Calculated properties

Al2 C2 Ta1 Ti3 [#25]
functional: MS0
formation energy: -0.14 eV per atom

Cr3Zn3O8 [R-3m]
functional: GGA-PBEsol
formation energy: -1.80 eV per atom

Ga1 Na1 O8 W2 [#164]
functional: HSE
formation energy: -2.08 eV per atom

Bi1 In1 [#225]
functional: PET-OMAD-S (machine-learned potential)
formation energy: 0.05 eV per atom

Lu2Os2O7 [Fd-3m]
functional: rSCAN
remark: doubtful: it includes the strain energy of another functional's geometry
formation energy: -2.29 eV per atom

TaTi2S2Se4 [Cm]
functional: r²SCAN
remark: doubtful: it includes the strain energy of another functional's geometry
formation energy: -1.26 eV per atom

Al1 Co2 Ge1 [#225]
functional: PET-OMat-S (machine-learned potential)
formation energy: -0.34 eV per atom

SrHg2InBi [C2/m]
functional: GGA-PBEsol
formation energy: -0.38 eV per atom

Al3 As3 B1 Sb1 [#156]
functional: GGA-PBEsol
formation energy: -0.01 eV per atom

Pt3SSe2Te3 [P3m1]
functional: RPA@r2SCAN
formation energy: -0.36 eV per atom

Ca1 Ga2 Y1 Zn2 [#164]
functional: GGA-PBEsol
formation energy: -0.53 eV per atom

Se1 Te1 Zr1 [#2]
functional: r2SCAN+D3(BJ)
remark: doubtful: it includes the strain energy of another functional's geometry
formation energy: -1.32 eV per atom